Compound, Symmetry, Case, Functional, Remark, Result
alpha-aluminum(III) oxide, -, "(Mg_Al + Mg_Al) complex, charge +1, spin 3/2, about C1 symmetry, nucleus: Mg with 6 O at 1.94 to 2.18 Å, part of the defect, 1.99 Å from the atom with the most spin", r2SCAN on HSE06 geometries, the ground state is unsure, C_Q(²⁵Mg) 9.76 MHz; Voronoi spin population of the atom 0.002 electrons
wurtzite aluminium nitride, P63mc, "(Mg_Al + H_i) complex, charge +1, spin 1/2, about Cs symmetry, nucleus: Mg with 4 N at 1.98 to 2.23 Å, part of the defect, 2.23 Å from the atom with the most spin", DD-PBE0 on HSE06 geometries, "the sign means little, as η is near 1", C_Q(²⁵Mg) -17.1 MHz
monoclinic HfO2, P21/c, "Mg on Hf's site next to Ta on Hf's site, charge -2, spin 1/2, about C1 symmetry, nucleus: Mg with 6 O at 2.04 to 2.26 Å, part of the defect, 3.15 Å from the atom with the most spin", HSE06, -, C_Q(²⁵Mg) 3.14 MHz; EFG asymmetry (V_xx − V_yy)/V_zz 0.24; Voronoi spin population of the atom 0.001 electrons
rocksalt magnesium monoxide, -, "(N_O + V_Mg) complex, charge +1, spin 1, about Cs symmetry, nucleus: Mg with 5 O at 1.94 to 2.16 Å and 1 N at 2.17 Å, 2.17 Å from the atom with the most spin", HSE06, -, C_Q(²⁵Mg) 3.66 MHz; EFG asymmetry (V_xx − V_yy)/V_zz 0.03; Voronoi spin population of the atom 0.025 electrons; site-projected net spin of s character (PAW sphere) -0.001 electrons; spin-up minus spin-down p occupation in the atom's PAW sphere 0.002 electrons; d-orbital spin population in the atom's PAW sphere 0.004 electrons
indium gallium zinc oxide, P2/m, "(Mg_Zn + W_In) complex, Ga and Zn ordered in rows, charge +1, spin 1, on the In site with 6 O at a mean 2.19 Å, about C1 symmetry, nucleus: Mg with 5 O at 1.96 to 2.21 Å, part of the defect, 3.57 Å from the atom with the most spin", HSE06, sensitive to the k-mesh, C_Q(²⁵Mg) 3.54 MHz; EFG asymmetry (V_xx − V_yy)/V_zz 0.69; Voronoi spin population of the atom 0.001 electrons
h-boron nitride, P63/mmc, "(B_N + Mg_B) complex, at the measured lattice, charge +2, spin 1/2, about Cs symmetry, nucleus: Mg with 3 N at 2.15 to 2.18 Å and 1 B at 2.28 Å, part of the defect, 2.28 Å from the atom with the most spin", r2SCAN on HSE06 geometries, "the sign means little, as η is near 1", C_Q(²⁵Mg) 11.5 MHz
alpha-gallium mononitride, -, "(In_Ga + Mg_Ga) complex, charge 0, spin 1/2, about C1 symmetry, nucleus: Mg with 4 N at 2.03 to 2.05 Å, part of the defect, 2.05 Å from the atom with the most spin", r2SCAN on HSE06 geometries, may not be the lowest state of this charge; the cell is far too small for this state; sensitive to the k-mesh, C_Q(²⁵Mg) 2.32 MHz; Voronoi spin population of the atom 0.001 electrons
HfZrO4, Pc, "Mg on Hf's site next to W on Hf's site, polar orthorhombic phase, Hf and Zr in alternate (001) planes, charge +1, spin 1/2, about C1 symmetry, nucleus: Mg with 6 O at 2.03 to 2.38 Å, part of the defect, 2.1 Å from the atom with the most spin", PBEsol on HSE06 geometries, -, C_Q(²⁵Mg) 4.66 MHz; Voronoi spin population of the atom -0.004 electrons
zinc-blende GaP, F-43m, "Mg on Ga's site next to a vacancy of P, charge -3, spin 1/2, about Cs symmetry, nucleus: Mg with 3 P at 2.59 to 2.64 Å and 3 Ga at 2.80 to 2.95 Å, part of the defect, 2.94 Å from the atom with the most spin", r2SCAN on HSE06 geometries, -, C_Q(²⁵Mg) -2.92 MHz; Voronoi spin population of the atom 0.063 electrons
carbon, Fd-3m, "(Be_C + Mg_C) complex, charge 0, spin 1, about C3v symmetry, nucleus: Mg with 1 Be at 1.90 Å and 6 C at 2.00 to 2.18 Å, part of the defect, 2.0 Å from the atom with the most spin", PBEsol on HSE06 geometries, -, C_Q(²⁵Mg) -14.4 MHz; Voronoi spin population of the atom 0.095 electrons
anatase (titanium(IV) oxide), -, "(Mg_Ti + H_i) complex, charge 0, spin 1/2, about Cs symmetry, nucleus: Mg with 6 O at 2.04 to 2.18 Å, part of the defect, 2.18 Å from the atom with the most spin", HSE06, this charge is never the stable one, C_Q(²⁵Mg) 4.97 MHz; EFG asymmetry (V_xx − V_yy)/V_zz 0.03; Voronoi spin population of the atom -0.002 electrons; site-projected net spin of s character (PAW sphere) -0.001 electrons; spin-up minus spin-down p occupation in the atom's PAW sphere -0.001 electrons
α-quartz germanium(IV) oxide, P3121, "Mg_Ge center, charge +1, spin 3/2, about C2 symmetry, nucleus: Mg with 4 O at 1.90 to 1.97 Å, part of the defect, 1.97 Å from the atom with the most spin", DD-PBE0 on HSE06 geometries, "a lower, rearranged state exists; the ground state is unsure", C_Q(²⁵Mg) 7.73 MHz; Voronoi spin population of the atom -0.015 electrons
wurtzite zinc monoxide, -, "(Cu_Zn + Mg_Zn) complex, charge 0, spin 1/2, about C1 symmetry, nucleus: Mg with 4 O at 1.95 to 1.97 Å, part of the defect, 3.24 Å from the atom with the most spin", r2SCAN on HSE06 geometries, -, C_Q(²⁵Mg) 1.20 MHz; Voronoi spin population of the atom -0.001 electrons